Calculated properties

With r²SCAN+rVV10, we obtain for interstitial W inside the layer in free-standing monolayer 2H-WS2 (remark: the same atoms are lower as another defect; not checked against measurements) an E_f(q = 0), μ_W = μ(bcc W) of 5.79 eV, a formation energy of the neutral defect under W-rich conditions of 5.79 eV and a formation energy of the neutral defect under S-rich conditions of 8.34 eV.

With HSE06, we obtain for Ir_Mo in free-standing monolayer 2H-MoSe2 (remark: a hybrid suits the metal reservoir poorly; not checked against measurements) a ΔEf(q = 0) with μ_Ir from fcc Ir and μ_Mo from bcc Mo of 3.23 eV.

Calculations on Cl_S + Cl_S (top–bottom nearest neighbors) in MoS2 (2H, free-standing monolayer) with rev-vdW-DF2 (remark: not checked against measurements) yield an E_f (q = 0) relative to Cl2 gas and α-S of 2.07 eV.

With HSE06, we obtain for WSe2 (2H, freestanding monolayer, 2% biaxial tension) with C in place of one Se atom (remark: a lower bound, as the guest's own compounds aren't counted; not checked against measurements) an E_form (neutral), W-rich, C from graphite of 2.43 eV and an E_form (neutral), Se-rich, C from graphite of 3.39 eV.

Calculations on Nb_Hf in free-standing monolayer 1T-HfS2 with r²SCAN+rVV10 (remark: not checked against measurements) yield a formation energy when neutral (from bcc Nb and hcp Hf) of 2.43 eV.

Calculations on an adsorbed H atom adjacent to vanadium substituting for Mo in an isolated 2H-MoTe2 monolayer with r²SCAN+rVV10 (remark: the same atoms are lower as another defect; not checked against measurements) yield a formation energy when neutral (from bcc V, H2 gas and bcc Mo) of 0.59 eV.

With rev-vdW-DF2, we obtain for an adatom of Cl on free-standing monolayer h-BN (remark: not checked against measurements) a formation energy of the neutral defect relative to gas-phase Cl2 of 0.68 eV.